Computed values

MACE-MPA-0 (machine-learned potential) gives the neutral Ti_i defect in Ti3Ta3Al2C4 (P-3m1) (48-atom host supercell, chemical potentials taken from the elemental phases) a formation energy of 2.57 eV.

PBEsol predicts that the (100) surface of Na2LiTe3 (Cmcm) (21.1 Å film) has a surface energy σ of 0.30 J m⁻².

optB86b-vdW predicts that the neutral Se_S defect (next to 3 Nb) in WNbS2Se2 (P3m1) (calculated in a cell of 24 atoms) has a N(E) within ~0.4 eV of EF of 0.380 states/eV per atom.

PBE gives an ultrathin sheet of In4TeSeS2 a theoretical widest gap in the density of states around EF of 1.319 eV and a theoretical energy separation between the highest filled and lowest empty states of 1.319 eV.